Calculations on initially clean Ta(110) after adsorption of 9.8 Cl atoms per nm² (0.92 nm² surface cell) with r2SCAN+rVV10 yield a number of broken back bonds in the cell of 0.

With r2SCAN+rVV10, we obtain for initially clean Ru(10-10) after adsorption of 26.2 F atoms per nm² (0.92 nm² surface cell) (remark: a rebuilt layer, which a real surface needn't reach; its electronic state is in doubt; r2SCAN+rVV10's magnetism here may be an artefact) a number of broken back bonds in the cell of 25.